| Compound | Space group | System | experimental value | Theory | Remark | Theoretical E_gap [eV] |
|---|---|---|---|---|---|---|
| Li5MnPt6 | Immm | - | - | HSE06 | not the ground state | 0.00 |
| Sc2GeSe4 | C2/m, #12 | - | - | GLLB-SC | - | 1.16 |
| NaHg2GaSe3S | Cm, #8 | - | - | r²SCAN | doubtful | 0.73 |
| Pd2Te3 | R-3m, #166 | - | - | PBEsol+DMFT | - | 0.00 |
| Cu2HgSiSTe3 | Cm, #8 | - | - | PBEsol+U | doubtful: the gap is so narrow that the bands may be crossed or inverted | 0.13 |
| brookite TiO2 | - | - | band gap = 3.2 eV (brookite) | r²SCAN | - | 2.68 |
| Sc4RhCu3 | P4/mmm, #123 | - | - | PBEsol | - | 0.00 |
| HgAt | Fm-3m, #225 | - | - | r²SCAN | - | 0.00 |
| K2NiF4-type Ca2GeO4 | I4/mmm | +1.5% biaxial strain in the (001) plane | - | B1WC | - | 4.63 |
| AgCuCl6 | R-3, #148 | - | - | PBEsol+DMFT | - | 0.44 |
| MgZn6Te7 | R3m, #160 | - | - | MS0 | - | 1.56 |
| Pt2PdNi4 | R3m, #160 | nonmagnetic calculation | - | HSEsol | - | 0.00 |
| Ba3SrMg2Si4O14 | Cm | - | - | PBEsol | - | 4.52 |
| Ba2CaS3 | P-3m1 | on the lattice of Ba2SrS3 | - | PBEsol | - | 2.04 |
| NiAg2Cu4 | R3m, #160 | - | - | PBEsol+DMFT | - | 0.00 |
| Cd3HgS4 | R3m, #160 | +2% (11-20) biaxial strain | - | HSE06 | - | 1.33 |
| SrCa3Po4 | Pm-3m, #221 | +1.5% (110) biaxial strain, out-of-plane dimension fixed | - | HSEsol | - | 2.07 |
| Sc4AsP3S8Se8 | C2, #5 | - | - | HSE06 | - | 1.78 |
| Mg4Hf4Cu3AgZn4 | P-43m, #215 | - | - | PBEsol | - | 0.00 |
| YBa2Ag3O6 | P4/mmm | at 12 GPa | - | optB88-vdW | - | 0.00 |
| Hf8Cr | I4/mmm, #139 | - | - | vdW-DF-C09 | - | 0.00 |
| TiCoIrAl | P4222, #93 | cell parameters taken from TiCoNiAl | - | LDA | - | 0.00 |
| PtTl2F6 | P-3m1, #164 | uniaxial [1-100] strain of -3% | - | HSE06 | - | 3.77 |
| C10H11NTe | P-1 | - | - | optB88-vdW | - | 2.76 |